Simulation summary

AcAs in P6<sub>3</sub>/mmc by r²SCAN+rVV10 → calculated band gap 0.38 eV
BOF in Pnma by DFT-HSE06 → calculated band gap 8.89 eV